Within GGA-PBE, orthorhombic BaHfO6SnZr (Fmm2, No. 42) is found to have a mixing enthalpy with respect to Pmm2 BaSnZr2O6 and Pmm2 BaSnHf2O6 of 0.173 meV per atom.